Computed values

1. Ge(100)-(2×1)-H with H–Ge–Ge–H dimers, after uptake of 3.1 O per nm², surface unit cell of 1.28 nm²: r2SCAN+rVV10 (remark: a rebuilt layer, which a real surface needn't reach; this method missed its lab check on level shifts) modification-induced vacuum level shift, measured against the potential deep inside the slab 0.21 eV